{"formula": "Sr2MgWO6", "sg": "I4/m", "case": "(100) surface, 5.6 Å film", "xc": "PET-OMAD-S+D3(BJ) (machine-learned potential)", "surface energy σ [J/m²]": 1.56}
{"formula": "Be2Si2AsP3", "sg": "Pm", "xc": "vdW-DF-cx", "density of states within about 0.4 eV of the Fermi energy [states/eV per atom]": 0.072, "mixing enthalpy with respect to R3m BeSiP2 and R3m BeSiAs2 [meV atom⁻¹]": 13.88}
{"formula": "Sn2Pd2TaSc", "sg": "R3m, #160", "xc": "GGA-PBE", "volume per atom [Å³ per atom]": 20.9}
{"formula": "ordered Ge0.5Si0.5O2", "sg": "C2221, #20", "case": "neutral silicon self-interstitial, 24-atom supercell, referenced to the pure elements", "xc": "r²SCAN", "E_form [eV]": 3.13}